{"compound": "alpha-PbF2", "space_group": "Pnma", "method": "GW (G0W0 from r2SCAN)", "computed lowest direct bandgap [eV]": 6.650, "observed": "PbF2 (CaF2 type, Fm-3m): band gap 5.0 eV (approximate)"}
{"compound": "F4Sb", "space_group": "#1", "method": "HSE06+D3(BJ)", "computed lowest direct bandgap [eV]": 5.936}
{"compound": "CdS", "space_group": "Cmcm", "method": "DFT-r2SCAN", "computed lowest direct bandgap [eV]": 1.606, "observed": "CdS (P63mc): band gap 2.4 eV (bulk)"}
{"compound": "4H-silicon carbide", "space_group": "#186", "system": "+3% shear strain between [1-100] and [11-20]", "method": "GW (G0W0 from r2SCAN)", "computed lowest direct bandgap [eV]": 4.415, "observed": "unstrained SiC (3C, F-43m): smallest direct gap 6.0 eV (298 K)"}
{"compound": "C13H6Cl2N3O2", "space_group": "#14", "system": "-4.5% biaxial strain in the (001) plane", "method": "HSE06+D3", "computed lowest direct bandgap [eV]": 1.264}
{"compound": "C7H5Br2NO2", "space_group": "#2", "system": "+1% uniaxial strain along [010]", "method": "M05-2X", "computed lowest direct bandgap [eV]": 6.493}
{"compound": "WO3 (tungsten trioxide)", "space_group": "#129", "method": "DFT-PBEsol", "computed lowest direct bandgap [eV]": 0.578, "observed": "WO3 (P21/c): smallest direct gap 3.5 eV (direct optical gap, photoelectrochemical)"}
{"compound": "Ga2SSeTe", "space_group": "#8", "method": "GW (G0W0 from HSE06)", "computed lowest direct bandgap [eV]": 2.163}
{"compound": "Pb4Se3Te2Zn", "space_group": "#8", "method": "DFT-PBEsol", "computed lowest direct bandgap [eV]": 0.770}
{"compound": "Cd2Hg4S3Se3", "space_group": "#1", "method": "M08-HX", "computed lowest direct bandgap [eV]": 2.966}
{"compound": "Mn2Se4Sn", "space_group": "#121", "system": "on the lattice of Mn2GeSe4", "method": "DD-r2SCANH", "computed lowest direct bandgap [eV]": 1.567, "highest spin magnetic moment among all atomic sites [μB]": 4.237}
{"compound": "FeSbTe", "space_group": "#14", "system": "+2.25% uniaxial strain along [100]", "method": "DFT-r2SCAN", "computed lowest direct bandgap [eV]": 0.482}
{"compound": "Cd6Pb2S7Se", "space_group": "#156", "method": "GLLB-SC", "computed lowest direct bandgap [eV]": 2.193}
{"compound": "Sr3WO6", "space_group": "C2/m", "system": "-1% biaxial strain in the (010) plane", "method": "r2SCAN0", "computed lowest direct bandgap [eV]": 5.679}
{"compound": "CaZn2O3", "space_group": "P3m1", "system": "at 12 GPa", "method": "GW (G0W0 from PBE)", "computed lowest direct bandgap [eV]": 2.553}
{"compound": "GeO8SiZr2", "space_group": "#119", "method": "EV93", "computed lowest direct bandgap [eV]": 5.016}
{"compound": "Ba2O7Sb2", "space_group": "#12", "system": "on the lattice of Ba2As2O7", "method": "DFT-HSE06", "computed lowest direct bandgap [eV]": 4.382}
{"compound": "LuTaO4 (lutetium tantalate)", "space_group": "#36", "method": "TASK", "computed lowest direct bandgap [eV]": 4.870}
{"compound": "AlGaIn2P4", "space_group": "#160", "method": "DFT-PBEsol", "computed lowest direct bandgap [eV]": 0.823}
{"compound": "KLiCrO4", "space_group": "I-4", "system": "-1% biaxial strain in the (001) plane", "method": "HSE03", "computed lowest direct bandgap [eV]": 4.369, "orientationally averaged effective hole mass (harmonic average) [mₑ]": 5.332}
{"compound": "AlCuSe3Zn", "space_group": "#8", "method": "DFT-PBEsol", "remark": "doubtful: the gap is so narrow that the bands may be crossed or inverted", "computed lowest direct bandgap [eV]": 0.072}
{"compound": "Sb6SeTe8", "space_group": "#156", "method": "CAM-B3LYP", "computed lowest direct bandgap [eV]": 2.229}
{"compound": "Xe (xenon)", "space_group": "#229", "system": "at 1.5 GPa", "method": "r2SCAN+rVV10", "computed lowest direct bandgap [eV]": 6.984, "observed": "Xe (solid, Fm-3m) at ambient pressure: band gap 9.33 eV"}
{"compound": "K2Cd2STeSe", "space_group": "Cm", "system": "+1.5% biaxial strain in the (001) plane, other dimensions held", "method": "DFT-HSE06", "computed lowest direct bandgap [eV]": 2.168, "E(ε) − E(0) [meV/atom]": 1.472, "avg. in-plane stress (+ = tension) [GPa]": 0.626}
{"compound": "Bi2O6Ra", "space_group": "#162", "method": "DFT-HSE06", "computed lowest direct bandgap [eV]": 2.799, "modulus of rigidity (Hill average) [GPa]": 31.99, "E_VRH [GPa]": 84.26, "c11 [GPa]": 161.4, "c12 [GPa]": 86.21, "c13 [GPa]": 42.11}
{"compound": "YScO3", "space_group": "Pnma", "method": "evGW0@r2SCAN", "computed lowest direct bandgap [eV]": 7.241, "median optical excitation energy [eV]": 11.27}
{"compound": "PbTaNO2", "space_group": "P4/mmm", "system": "on the lattice of BaTaNO2", "method": "HSE06@PBE", "computed lowest direct bandgap [eV]": 1.694}
{"compound": "Ba3OP2Zn", "space_group": "#123", "system": "at 1.5 GPa", "method": "ωB97X", "computed lowest direct bandgap [eV]": 5.662}
{"compound": "Sn4H8N2S2", "space_group": "C2/c", "method": "rev-vdW-DF2", "computed lowest direct bandgap [eV]": 1.661}
{"compound": "Cl (chlorine)", "space_group": "#64", "system": "at 6 GPa", "method": "HSE06+D3", "computed lowest direct bandgap [eV]": 4.198}
{"compound": "FeLaSe3", "space_group": "#62", "system": "spins alternating (110) planes", "method": "DFT-HSE06", "computed lowest direct bandgap [eV]": 0.967, "highest spin magnetic moment among all atomic sites [μB]": 3.760}
{"compound": "InGa4Al2N7", "space_group": "R3m", "method": "DFT-r2SCAN", "computed lowest direct bandgap [eV]": 1.359}